DFT results

- solution-phase equilibrium HO2⁻ + [Mn(H2O)6]²⁺ ⇌ [Mn(HO2)(H2O)5]⁺ + H2O (solvent: water), ligand, in any protonation state: peroxide: ωB97M-V/SMD//B3LYP-D4 with 12 explicit outer waters (remark: this method missed its lab check; the method's mean absolute error on like measurements is 1.8 log units) log10 K_assoc at T = 25 °C 3.3, standard molar Gibbs energy of reaction at 25 °C -18.7 kJ/mol
- amorphous multicomponent oxide with In, Ga and Zn cations in a mole ratio of 2:3:1, In atom (neighbours O at 2.08, 2.16, 2.20, 2.28 and 2.31 Å; nearest metal Ga at 3.01 Å; 2.01 Å from the defect) at an O vacancy (charge +1; the missing O was bonded to 2 In and 2 Ga; nearest metals Ga at 1.9 Å, In at 2.0 Å, In at 2.6 Å, Ga at 2.7 Å and Zn at 3.0 Å): HSE06 on r2SCAN geometries (remark: not checked against measurements; a learned potential made the glass; this method's Ga and In couplings were 30 to 70% too small in two measured radicals; the isotropic part lacks core polarization; this form is never the stable one in HSE06) ¹¹⁵In isotropic hyperfine coupling constant 1448 MHz, smallest-magnitude principal value of the ¹¹⁵In hyperfine tensor 1393 MHz, principal value of A(¹¹⁵In) with the second-largest magnitude 1396 MHz, largest-magnitude principal value of the ¹¹⁵In hyperfine tensor 1553 MHz
- amorphous In-Zn oxide (In:Zn = 1:1), In atom (with a share of the trapped electrons; neighbours O at 2.09, 2.12 and 2.34 Å; nearest metal Zn at 2.95 Å; 3.65 Å from the defect) at interstitial H (charge -1; as a hydroxyl; nearest metals Zn at 2.7 Å, In at 2.7 Å, In at 2.8 Å, Zn at 2.8 Å and In at 3.0 Å): r2SCAN (remark: such values missed their lab check, which had only other elements; a learned potential made the glass; it may ionize in a larger cell; metals trap two of the electrons, and in HSE06 such forms are almost never as stable as charge +1; includes a lasting rearrangement of the glass; the sign means little, as η is near 1) QCC C_Q for In-115 -331 MHz, quadrupole asymmetry parameter η 0.99
- gaseous MoCl3I, name: trichloroiodomolybdenum: ωB97X-D3(BJ) zero-point energy EZP 0.126 eV, harmonic wavenumber of the lowest-frequency vibration 74 cm^-1, maximum harmonic vibrational wavenumber 454 cm^-1
- gaseous tetrakis(ethylmethylamido)tin (Sn(NEtMe)4), C atom (bonded to 3 H and C; one of 4 alike), isolated molecule: r2SCAN ΔSCF on r2SCAN+rVV10 geometries vacuum-referenced C 1s core-level binding energy calibrated against one experimental peak 290.05 eV, shift in C 1s core ionisation energy relative to carbon attached to 4 H in CH4 gas -0.79 eV, initial-state contribution to the carbon 1s chemical shift from carbon with 4 bonded hydrogen neighbours in CH4 vapour 0.07 eV, C 1s BE shift due to final-state effects, referenced to C with 4 bonded H neighbors in CH4 vapor -0.86 eV
- bixbyite yttrium oxide, F(O)–F(O), minimum-energy configuration at every charge state: HSE06 (remark: not checked against measurements) defect relaxation volume for q = 0 5.6 Å^3, lower bound over defect orientations of the formation energy change per unit tensile biaxial strain in the (001) plane, defect charge 0 -67 meV/%, largest (most positive or least negative) strain derivative of the formation energy among defect orientations, (001) biaxial tension, q = 0 -43 meV/%, rate of change of the formation energy with uniaxial-stress tensile strain along [110], q = 0, lowest value over orientations -35 meV/%, highest slope of formation energy vs. tensile strain among defect orientations, uniaxial stress along [110], charge 0 -10 meV/%
- YGa6 (P4/nbm, #125), r2SCAN-optimized geometry: PBEsol specific Sharvin conductance, (001) plane 0.214 ×10¹⁵ S/m², specific Sharvin conductance, (100) plane 0.320 ×10¹⁵ S/m², specific Sharvin conductance, (110) plane 0.362 ×10¹⁵ S/m², specific Sharvin conductance, (101) plane 0.291 ×10¹⁵ S/m², specific Sharvin conductance, (111) plane 0.329 ×10¹⁵ S/m²
- B1-phase GaN with Zn occupying 16.7% and Ti occupying 16.7% of cation sites, relaxed lattice parameters and positions (zero stress), one Ga32Zn8Ti8N48 SQS, no configurational averaging: r2SCAN+rVV10 average effective coordination number of Ga 5.9, average bond length of Ga 2.107 Å, average effective coordination number of Ti 5.5, average bond length of Ti 2.066 Å, average effective coordination number of Zn 5.9, average bond length of Zn 2.178 Å
- hydroxylated wurtzite ZnO(0001), with 5.6 bridging OH per nm², reaction O-H* + GaEt3 → O-GaEt2* + C2H6 (first ligand exchange), 1.08 nm² cell: RPBE//r2SCAN+rVV10 (remark: r2SCAN+rVV10 missed its lab check on barriers; the polar slab has an unscreened field) activation barrier from an intermediate 1.05 eV, ETS relative to separated reactants 0.41 eV, barrier for the back reaction of the adsorbed products 1.38 eV
- aqueous cleavage of the Si-O bond of Si(OSi(OH)3)2F-OSi(OH)3 (a cluster model of SiO2) by water (helped by H3PO4), 3 additional explicit water molecules, 1 M etchant, associative mechanism: ωB97M-V/SMD//B3LYP-D4 (remark: this method missed its lab check; the change with temperature is unreliable) activation free energy at 80 °C (largest rise from the reactants or any earlier minimum) 80.8 kJ/mol, log₁₀(k_TST/s⁻¹) per bond (80 °C, [etchant] = 1 M) 0.9, activation free energy at 160 °C (largest rise from the reactants or any earlier minimum) 101.4 kJ/mol, log₁₀(k_TST/s⁻¹) per bond (160 °C, [etchant] = 1 M) 0.7
- polar Pca2₁ phase of ZrO2 with 6.25 cat.% La and 6.25 cat.% Ta, relaxed lattice parameters and positions (zero stress), one Zr28La2Ta2O64 SQS, no configurational averaging: r2SCAN+rVV10 average effective coordination number of La 6.8, average bond length of La 2.374 Å, average effective coordination number of Zr 6.7, average bond length of Zr 2.148 Å, average effective coordination number of Ta 6.4, average bond length of Ta 2.043 Å
- Fe_Ga close to the interface of the a-SiO2/a-InGaZnO4 heterostructure, model no. 2, within non-crystalline InGaZnO4, 4.1 Å from interface no. 1: r2SCAN (remark: one site in one model; shallow levels aren't counted) equilibrium trap charge state with EF at Ev of a-InGaZnO4 1 e, q at EF = E_CBM of amorphous InGaZnO4 0.00 e